Q: What does rev-vdW-DF2 give for the reaction Ru(Me-amd)2(CO)2* → Ru(CH3NC(CH3)NCH2)(Me-amd)(CO)2* + H* on Ru(0001) precovered with 10.1 H per nm² (1.59 nm² cell, Me-amd: N,N'-dimethylacetamidinate) (remark: this method missed its lab check on clean surfaces' barriers; the search may have missed a lower arrangement of the layer)?
A: The activation barrier from the adsorbed reactant is 0.83 eV.

Task: estimate the rev-vdW-DF2 result for the reaction MoH(Cp)* → Mo(Cp)* + H* on Mo(321) (remark: this method missed its lab check).
Answer: activation barrier from the adsorbed reactant 0.18 eV